[HSE06+BSE] C2HgN2O2 (space group #64), 4.5 GPa: binding energy of the lowest Q = 0 exciton = 1.157 eV, BSE refractive index at 589 nm = 2.037
[HSE06+BSE] BaMoO4 (space group I41/a), at 16 GPa: binding energy of the lowest Q = 0 exciton = 1.714 eV, photon energy of the first optically allowed exciton resonance = 4.046 eV, BSE refractive index at 589 nm = 2.057
[HSE06+BSE] ScK2H5 (space group #123), lattice fixed to that of K2AlH5: binding energy of the lowest Q = 0 exciton = 1.546 eV, photon energy of the first optically allowed exciton resonance = 1.947 eV
[HSE06+BSE] boron nitride (space group #42): binding energy of the lowest Q = 0 exciton = 0.736 eV, photon energy of the first optically allowed exciton resonance = 5.055 eV, BSE refractive index at 589 nm = 2.204; vs expt.: BN (hexagonal, P63/mmc): exciton binding energy = 130 meV; BN (phase not stated): refractive index = 2.117 (at 589 nm, cation coordination 4, mean if anisotropic)
[HSE06+BSE] TaGaBa4O8 (space group #65): binding energy of the lowest Q = 0 exciton = 0.538 eV, photon energy of the first optically allowed exciton resonance = 4.323 eV, reflectivity at 589 nm = 12.39 %, refractive index at a wavelength of 589 nm = 2.086
[HSE06+BSE] CH4N2Se (space group #113): binding energy of the lowest Q = 0 exciton = 2.161 eV, photon energy of the first optically allowed exciton resonance = 3.491 eV
[HSE06+BSE] zinc molybdate (space group #13): binding energy of the lowest Q = 0 exciton = 0.487 eV, photon energy of the first optically allowed exciton resonance = 3.268 eV, reflectivity at 589 nm = 17.38 %, refractive index at a wavelength of 589 nm = 2.430
[HSE06+BSE] InK3H2F4 (space group #12): binding energy of the lowest Q = 0 exciton = 1.601 eV, photon energy of the first optically allowed exciton resonance = 5.053 eV, BSE refractive index at 589 nm = 1.601
[HSE06+BSE] OCl2 (space group I41/amd), at 1 GPa: binding energy of the lowest Q = 0 exciton = 2.256 eV, photon energy of the first optically allowed exciton resonance = 2.392 eV
[HSE06+BSE] hafnium germanate (space group #119): binding energy of the lowest Q = 0 exciton = 0.559 eV, photon energy of the first optically allowed exciton resonance = 4.646 eV, BSE refractive index at 589 nm = 2.083
[G0W0+BSE] NbGaF8 (space group #38), lattice fixed to that of InNbF8: binding energy of the lowest Q = 0 exciton = 1.559 eV, photon energy of the first optically allowed exciton resonance = 6.278 eV, lowest photon energy hν with α ≥ 10 μm⁻¹ = 6.217 eV, reflectivity at 589 nm = 5.058 %, refractive index at a wavelength of 589 nm = 1.580
[G0W0+BSE] lead tungstate (space group #141): binding energy of the lowest Q = 0 exciton = 0.607 eV, BSE refractive index at 589 nm = 2.091; vs expt.: PbWO4 (I41/a): refractive index = 2.3 (single crystal)
[G0W0+BSE] ZrMgSi2O7 (space group #5): binding energy of the lowest Q = 0 exciton = 1.239 eV, photon energy of the first optically allowed exciton resonance = 6.394 eV, BSE refractive index at 589 nm = 1.782
[HSE06+BSE] BiCdAsO5 (space group #2), under biaxial strain of +1.5% in the (001) plane: binding energy of the lowest Q = 0 exciton = 0.538 eV, BSE refractive index at 589 nm = 2.223
[HSE06+BSE] C3H5AuIN (space group #11): binding energy of the lowest Q = 0 exciton = 1.184 eV, photon energy of the first optically allowed exciton resonance = 3.300 eV, BSE refractive index at 589 nm = 1.997
[HSE06+BSE] KLiSO4 (space group #82): binding energy of the lowest Q = 0 exciton = 1.822 eV, BSE refractive index at 589 nm = 1.520; vs expt.: KLiSO4 (hexagonal, P63): refractive index = 1.4697 (at 656.3 nm, along c)
[G0W0+BSE] magnesium acetylide (space group #136), under biaxial strain of +1.5% in the (110) plane: binding energy of the lowest Q = 0 exciton = 0.522 eV, BSE refractive index at 589 nm = 2.006
[HSE06+BSE] M'-LuTaO4 (space group P2/c) (remark: doubtful): binding energy of the lowest Q = 0 exciton = 1.081 eV, photon energy of the first optically allowed exciton resonance = 5.205 eV, BSE refractive index at 589 nm = 2.196
[HSE06+BSE] CdUO4 (space group #166) (remark: doubtful): binding energy of the lowest Q = 0 exciton = 0.602 eV, photon energy of the first optically allowed exciton resonance = 3.258 eV, BSE refractive index at 589 nm = 2.654
[HSE06+BSE] hexagonal gadolinium oxide, shear strain of +3.6% between the [11-20] and [1-100] directions (remark: doubtful): binding energy of the lowest Q = 0 exciton = 0.731 eV, BSE refractive index at 589 nm = 2.102; vs expt.: unstrained Gd2O3 (C, Ia-3): refractive index = 1.977 (at 589 nm)
[HSE06+BSE] Na4Li4HfTiO8 (space group P-1): binding energy of the lowest Q = 0 exciton = 1.410 eV, photon energy of the first optically allowed exciton resonance = 3.480 eV, BSE refractive index at 589 nm = 1.972
[HSE06+BSE] ZrCdTlKS4 (space group #23): binding energy of the lowest Q = 0 exciton = 0.385 eV, photon energy of the first optically allowed exciton resonance = 3.044 eV, BSE refractive index at 589 nm = 2.758
[G0W0+BSE] sulvanite-type copper niobium sulfide: binding energy of the lowest Q = 0 exciton = 0.454 eV, photon energy of the first optically allowed exciton resonance = 2.979 eV, BSE refractive index at 589 nm = 2.846
[G0W0+BSE] C6H4F8N2O6 (space group P-1), -0.8% biaxial strain in the (100) plane: binding energy of the lowest Q = 0 exciton = 5.239 eV, photon energy of the first optically allowed exciton resonance = 7.108 eV, BSE refractive index at 589 nm = 1.470